| crystal | symmetry | case | method | remark | result |
|---|---|---|---|---|---|
| Ge2HfO8Ti | Pm, monoclinic | S substitutional on O (site 1 of 8), x_S = 12.5% | HSE | doubtful: the cells may differ in a second way, such as a distortion that only some of them made, so their differences needn't come from the stated change | average distance from the dopant site to its 3 nearest neighbors 2.376 Å |
| ScPdGa | Pnma | (001) surface, 3.7 Å film | r²SCAN | - | work function φ 4.26 eV |
| CaSc2In9 | P4/mmm | - | HISS | - | DOS within ~0.4 eV of E_F 0.386 states/eV per atom |
| Au4InSn2 | Pbam | - | r²SCAN | - | theoretical E_g 0.00 eV |
| S2TeZn3(11-20) surface | P3m1, trigonal | film thickness 7.9 Å | r²SCAN+rVV10+SOC | doubtful: it includes the strain energy of another functional's geometry | surface energy 0.43 J/m² |
| pyrochlore Ge2Lu2O7 | - | Ga substitutional on Ge, on 1 of 8 sublattice sites | HSE | - | theoretical maximum gap around the Fermi energy 5.278 eV; theoretical gap between the highest occupied and lowest unoccupied levels 0.000 eV |
| C2GaTa4Zn | P-6m2, hexagonal | - | GGA-PBEsol | - | bulk modulus B_0 200 GPa |
| Ag3Ca4Ge | R-3m, rhombohedral | - | DFT-LDA | - | DOS within ~0.4 eV of E_F 0.427 states/eV per atom |
| CoRu3Sc4 | Fmmm, orthorhombic | - | GGA-PBEsol | - | volume per atom 15.5 Å³/atom |
| Zr5NbBC4 | C2/m | - | r²SCAN | - | density 6.502 g cm⁻³; avg. NN distance r_NN 2.294 Å; cell length a 10.53 Å; b-axis lattice constant 4.690 Å; c-axis length 6.628 Å; conventional unit-cell parameter β 108.4 degrees |
| Cu3Au-type Ir3Nb | - | Ru substitutional on Nb, on 1 of 8 sublattice sites | HLE17 | - | DOS within ~0.4 eV of E_F 0.697 states/eV per atom |
| GeOSc | - | film, in (100) orientation,, ~7 Å thick, indexed on the ordered crystal's axes, outermost Sc replaced by Bi | r²SCAN | - | DOS within ~0.2 eV of E_F 0.207 states/eV per atom |
| Cl4KMgRb | I4mm, tetragonal | Bi substitutional on Mg, on 1 of 5 sublattice sites | r²SCAN | - | total magnetization of the cell 1 μB; largest on-site spin moment 0.368 μB |
| GaIn3PSb3(010) surface | Cm, monoclinic | film thickness 8.8 Å | HSE | - | theoretical minimum direct energy gap 1.521 eV |
| IrO4Ti(110) surface | I41md, tetragonal | film thickness 9.3 Å | r²SCAN+rVV10 | - | electron affinity χ 6.60 eV |
| O6S2SeYb6 | P-31m, trigonal | - | HSE | - | median energy of optical transitions 8.935 eV; enthalpy of mixing ΔH_mix from the P-3m1 end members Yb2O2Se and Yb2O2S 5.013 meV per atom |